HSE06 gives orthorhombic CsLuCdTe<sub>3</sub> (Cmcm) a calculated band gap of 2.2 eV.
r2SCAN predicts that Mg2GeO4 (Fd-3m) has a formation enthalpy of -2.6 eV per atom.
r2SCAN predicts that monoclinic FeCo<sub>4</sub>Ni<sub>8</sub> (C2/m) has a shear modulus G of 91 GPa and a modulus of elasticity in tension of 240 GPa.
r2SCAN gives hexagonal GdPt<sub>2</sub>Zn<sub>3</sub> (P6/mmm) a bulk modulus B of 134 GPa.
a learned potential (on structures that it relaxed and DFT didn't) gives tetragonal NaCaBi<sub>2</sub> (P4/mmm) (ion: Bi, by: vacancy, directions: 1) a diffusion barrier of bismuth vacancies along the easiest route, computed with a machine-learning force field (MLFF) of 0.62 eV.
r2SCAN predicts that a dilute O solute in Ti5Al2C3 (R-3m) has a ΔH<sub>sol</sub>(O on C site) of -5.80 eV, a C-site substitutional solution enthalpy of O at solute saturation of -0.28 eV and a misfit volume of substitutional oxygen on the carbon sublattice of -3.1 Å^3.
G₀W₀@r²SCAN gives monoclinic SbS<sub>2</sub> (C2/m) (atoms: as cut) a quasi-particle gap from single-shot GW of 1.64 eV.
r²SCAN+rVV10 predicts that orthorhombic CsCu<sub>2</sub>VSe<sub>4</sub> (Ama2) has a volume of 26 Å³ per atom.